DFT results

Compound & Space group & Case & Functional & Remark & Result \\
\hline
(10-10) Zr3CoNi2Al3 surface & No. 189 & 5.9 Å film & HSE12 & - & work function φ 3.47 eV \\
(10-11) tungsten diboride surface & No. 166 & 12.3 Å film & DFT-HSE06 & - & near-Fermi-level density of states (DOS, window half-width ≈ 0.2 eV) 0.236 states/eV per atom \\
PdAg2GaF6 & No. 2 & - & DFT-r2SCAN & - & cell volume per atom 13.2 Å3/atom \\
HfCoNiIn & F-43m & - & r2SCAN+rVV10 & - & magnetic moment 0.49 Bohr magnetons per atom \\
L12 AuAg3 & No. 221 & - & DFT-PBEsol & - & cell volume per atom 16.7 Å3/atom \\
Ti2NbTa2C5 & No. 166 & neutral V_Ti, 40-atom cell, from the pure elements & DFT-r2SCAN & - & E_form 7.43 eV \\
(10-10) Ru3Ir2Co surface & No. 164 & 6.9 Å film & DFT-r2SCAN & - & mean nearest-neighbour distance 2.558 Å; height difference between the highest and lowest nuclei in the film 6.039 Å; minimum nearest-neighbour distance 2.441 Å \\
(100) PdTe5 surface & No. 10 & 20.3 Å film & r2SCAN-L & - & calculated band-gap energy 0.00 eV \\
CaZr2Pd9 & No. 123 & neutral V_Pd (site 3 of 4), 24-atom cell, from the pure elements & DFT-PBEsol & - & E_form 2.23 eV \\
AgBrCl & No. 8 & two-dimensional crystal, 3 layers & r2SCAN+D3(BJ) & doubtful & work function φ 6.53 eV \\
Cd4Zn3Te7 & No. 44 & neutral V_Zn (site 3 of 3), 28-atom cell & DFT-PBEsol & doubtful & total spin moment per cell 0.283 Bohr magnetons; highest spin magnetic moment among all atomic sites 0.046 Bohr magnetons \\
(110) Heusler MgNi2In surface & No. 225 & 4.3 Å film & DFT-r2SCAN & - & surface energy γ 1.16 J/m2 \\
Ta4CuGa & No. 124 & W_Ta, 1 in 16 & r2SCAN+SOC & - & near-Fermi-level density of states (DOS, window half-width ≈ 0.4 eV) 0.699 states/eV per atom \\
SmAgPb & No. 186 & - & DFT-HSE06 & - & calculated band-gap energy 0.00 eV \\
(100) Pd3Au surface & No. 139 & 7.9 Å film & EAM (force field) & - & surface energy γ 1.47 J/m2 \\
Ag4SnBi & No. 216 & In_Bi, 1 in 4 & PET-OMat-S (machine-learned potential) & - & substitution energy 0.00 eV \\